[r²SCAN-D4/SMD//B3LYP-D4] aqueous-phase scission of the tungsten–oxygen bond in WO2(OH)-OWO2OH (a molecular model for WO3) by NH3, 3 additional explicit H₂O, etchant at 1 mol L⁻¹, path starting with binding of the new group at the metal center (remark: this method missed its lab check; the change with temperature is unreliable; the metal has fewer neighbors than in many solids, so may react far more easily than its film; the metal may hold too few waters; ωB97M-V's barriers on metals are below measured ones; forms with a further bridge, which can be much lower, were left out): per-bond log10 TST rate (rate in s⁻¹) for 1 M etchant at T = 80 °C = 1.5
[LC-ωPBE-D3(BJ)/SMD//B3LYP-D4] Si–N bond-breaking reaction between H3PO4 and Si(NH2)3-NHSiH3 (silicon nitride in the cluster approximation) under aqueous conditions, extra explicit waters: 3, etchant: 1 M, mechanism: associative (remark: this method missed its lab check; the change with temperature is unreliable; probably overstates the barrier, as another protonated group would leave first; ωB97M-V's Si-N barriers are far below those from measured etch rates): per-bond log10 TST rate (rate in s⁻¹) for 1 M etchant at T = 80 °C = 5.7, per-bond log10 TST rate (rate in s⁻¹) for 1 M etchant at T = 160 °C = 6.9
[LC-ωPBE-D3(BJ)/SMD//B3LYP-D4] Si-H scission by HF2⁻ (aq., Si(GeH3)(SiH3)2-H cluster for SiGe), 3 more waters included explicitly, 1 mol dm⁻³ etchant, proceeds directly with no adduct (remark: this method missed its lab check; the change with temperature is unreliable): per-bond log10 TST rate (rate in s⁻¹) for 1 M etchant at T = 80 °C = -0.2
[LC-ωPBE-D3(BJ)/SMD//B3LYP-D4] Si–Br bond rupture in liquid water by H2O attack on SiH2(SiH3)–Br (a model cluster for halogen-etched Si), pure water, 3 explicit water molecules added, via the associative pathway (remark: this method missed its lab check; the change with temperature is unreliable; rough, as its top isn't a saddle): log10 of the Eyring rate constant per bond (s⁻¹) in pure water at 80 °C = 8.1, log10 of the Eyring rate constant per bond (s⁻¹) in pure water at 160 °C = 7.8
[ωB97M-V/C-PCM//B3LYP-D4] aqueous cleavage of the Si-O bond of SiH(OH)2-OSiH3 (a cluster model of hydrogen silsesquioxane) by water (helped by H3PO4), extra explicit waters: 3, etchant: 1 M, mechanism: associative (remark: this method missed its lab check; the change with temperature is unreliable): per-bond log10 TST rate (rate in s⁻¹) for 1 M etchant at T = 80 °C = -1.4, per-bond log10 TST rate (rate in s⁻¹) for 1 M etchant at T = 160 °C = -0.8
[LC-ωPBE-D3(BJ)/SMD//B3LYP-D4] the aqueous cleavage of the Si-Si bond of Si(GeH3)(SiH3)(OH)-SiH3 (a cluster model of SiGe) by F⁻, 3 further explicit waters, etchant at 1 mol/L, associative path (remark: this method missed its lab check; the change with temperature is unreliable): per-bond log10 TST rate (rate in s⁻¹) for 1 M etchant at T = 80 °C = -2.1
[r²SCAN-D4/SMD//B3LYP-D4] aqueous-phase scission of the boron–nitrogen bond in B(OH)2-NHSiH3 (a molecular model for SiBN) by H3PO4, extra explicit waters: 3, etchant: 1 M, mechanism: associative (remark: this method missed its lab check; the change with temperature is unreliable): per-bond log10 TST rate (rate in s⁻¹) for 1 M etchant at T = 80 °C = 4.4, per-bond log10 TST rate (rate in s⁻¹) for 1 M etchant at T = 160 °C = 4.2
[PBE0-D3(BJ)/SMD//B3LYP-D4] aqueous cleavage of the Si-O bond of SiF3-OPO(OH)2 (a cluster model of phosphosilicate glass) by F⁻, extra explicit waters: 3, etchant: 1 M, mechanism: associative (remark: this method missed its lab check; the change with temperature is unreliable): per-bond log10 TST rate (rate in s⁻¹) for 1 M etchant at T = 80 °C = 8.0
[r²SCAN-D4/SMD//B3LYP-D4] Si–Si bond rupture in aqueous medium with HF as the etching species (silicon represented by the cluster Si(SiH3)F2–SiH3), extra explicit waters: 4, etchant: 1 M, mechanism: associative (remark: this method missed its lab check; the change with temperature is unreliable): per-bond log10 TST rate (rate in s⁻¹) for 1 M etchant at T = 80 °C = 2.6
[DLPNO-CCSD(T)/CBS//B3LYP-D4 plus ωB97M-V/SMD solvation] the aqueous cleavage of the Si-C bond of Si(OH)3-CH2SiH3 (a cluster model of SiC or SiCO) by acid hydrolysis with H3O⁺, no further explicit waters, etchant at 1 mol/L, direct path with no adduct (remark: this method missed its lab check; the change with temperature is unreliable; with so few waters the separated reactants lie too high, so the etchant seems too reactive): per-bond log10 TST rate (rate in s⁻¹) for 1 M etchant at T = 80 °C = -7.2, per-bond log10 TST rate (rate in s⁻¹) for 1 M etchant at T = 160 °C = -4.6
[PBE0-D3(BJ)/SMD//B3LYP-D4] the aqueous cleavage of the Si-N bond of Si(OSiH3)2(NH2)-NHSiH3 (a cluster model of silicon oxynitride) by H3PO4, 3 further explicit waters, etchant at 1 mol/L, associative path (remark: this method missed its lab check; the change with temperature is unreliable; probably overstates the barrier, as another protonated group would leave first; ωB97M-V's Si-N barriers are far below those from measured etch rates): per-bond log10 TST rate (rate in s⁻¹) for 1 M etchant at T = 80 °C = 7.7, per-bond log10 TST rate (rate in s⁻¹) for 1 M etchant at T = 160 °C = 6.5
[r²SCAN-D4/SMD//B3LYP-D4] Si–N bond-breaking reaction between H2SO4 and Si(NH2)3-NHSiH3 (silicon nitride in the cluster approximation) under aqueous conditions, 3 extra explicit H2O, [preassociated etchant] = 1 M, associative mechanism (remark: this method missed its lab check; the change with temperature is unreliable; probably overstates the barrier, as another protonated group would leave first; ωB97M-V's Si-N barriers are far below those from measured etch rates): log10 of the per-bond transition state theory rate in s⁻¹ at 80 °C with 1 M preformed etchant complex = 4.6, log10 of the per-bond transition state theory rate in s⁻¹ at 160 °C with 1 M preformed etchant complex = 6.1
[ωB97M-V/C-PCM//B3LYP-D4] aqueous-phase Si–N bond scission by HF + H3O⁺ in the SiCN model cluster Si(NH2)3-NHSi(CH3)3, 3 extra explicit H2O, [preassociated etchant] = 1 M, associative mechanism (remark: this method missed its lab check; the change with temperature is unreliable; probably overstates the barrier, as another protonated group would leave first; ωB97M-V's Si-N barriers are far below those from measured etch rates): log10 of the per-bond transition state theory rate in s⁻¹ at 80 °C with 1 M preformed etchant complex = 4.8
[PBE0-D3(BJ)/SMD//B3LYP-D4] Si–Si bond oxidation by H2O2 in water (SiH(GeH3)2-SiH3 cluster model of SiGe), one-step oxidation, [etchant] = 1 M, 3 extra explicit H2O (remark: this method missed its lab check; the change with temperature is unreliable): per-bond log10 TST rate (rate in s⁻¹) for 1 M etchant at T = 80 °C = -6.6
[ωB97M-V/C-PCM//B3LYP-D4] NH3 attack on cluster-modeled low-k organosilicate (Si(CH3)(OH)2-OSiH3) in water with Si-O bond rupture, extra explicit waters: 3, etchant: 1 M, mechanism: associative (remark: this method missed its lab check; the change with temperature is unreliable): per-bond log10 TST rate (rate in s⁻¹) for 1 M etchant at T = 80 °C = -6.2
[ωB97M-V/C-PCM//B3LYP-D4] the aqueous cleavage of the Si-O bond of Si(CH3)-O at a corner of the cage Si4O6, whose other corners bear H (a cluster model of a low-k organosilicate) by HF with H3O⁺, 3 further explicit waters, etchant at 1 mol/L, its parts already together, associative path (remark: this method missed its lab check; the change with temperature is unreliable): log10 of the per-bond transition state theory rate in s⁻¹ at 80 °C with 1 M preformed etchant complex = -2.5